Al incorporated on the Si sublattice complexed with Al incorporated on the Si sublattice (AlSi–AlSi) in 4H-SiC (4H polytype, charge -1, spin 1/2, on the hexagonal site of Si and the hexagonal site of Si, about Cs symmetry, nucleus: Si with 4 C at 1.83 to 1.90 Å, 1.83 Å from the atom with the most spin, mean of 2 alike) was studied in DFT-HSE06 (remark: the isotropic part lacks core polarization), where its ²⁹Si HFC A_xx (principal value of smallest magnitude) equals 19.2 MHz, its middle principal silicon-29 HFC value by magnitude equals 19.8 MHz and its largest-magnitude principal value of the ²⁹Si hyperfine tensor equals 19.9 MHz.
Within DFT-HSE06, Re on Si's site in β-Si3N4 (space group P63/m) (charge +2, spin 1/2, about Cs symmetry, nucleus: Si with 4 N at 1.71 to 1.79 Å, 3.17 Å from the atom with the most spin) (remark: the isotropic part lacks core polarization) is found to have a ²⁹Si HFC A_xx (principal value of smallest magnitude) of -12.3 MHz, a middle principal silicon-29 HFC value by magnitude of -12.7 MHz and a largest-magnitude principal value of the ²⁹Si hyperfine tensor of -18.5 MHz.